Simulation summary

formula & symmetry & system & theory & shear modulus [GPa] & Young's modulus [GPa] \\
\hline
orthorhombic TaCoB$_2$ & Pnma, orthorhombic & - & DFT (r2SCAN) & 194 & 482 \\
tetragonal LiPtGe$_4$ & I4/mcm, tetragonal & spin-restricted & DFT (r2SCAN) & 39 & 100 \\
orthorhombic MgBe$_2$N$_2$ & Fddd, orthorhombic & - & DFT (PBE) & 130.7 & 315 \\
ScHfIr8 & Amm2 & - & DFT (r2SCAN) & 168 & 425 \\
PrSF & P4/nmm & - & DFT (PBE) & 47 & 121 \\
trigonal Li$_2$GeTeO$_6$ & P$\bar{3}$1c, trigonal & - & DFT (r2SCAN) & 29 & 78 \\
Na2PtHgBi2 & I-42d & - & DFT (r2SCAN) & 16 & 43 \\
WCoSi & P4122 & no spin & DFT (r2SCAN) & 150 & 386 \\
Zr2TeSe & R3m & - & DFT (r2SCAN) & 48 & 124 \\
orthorhombic W$_2$CrReB$_4$ & Pmm2, orthorhombic & spin-restricted & DFT (r2SCAN) & 191 & 486 \\
B2 HfRu & Pm$\bar{3}$m, cubic & - & DFT (PBE) & 98 & 253 \\
hexagonal Mg$_2$Pd$_3$Zn$_2$Pb & P6$_3$/mmc, hexagonal & spin-restricted & DFT (r2SCAN) & 16 & 44 \\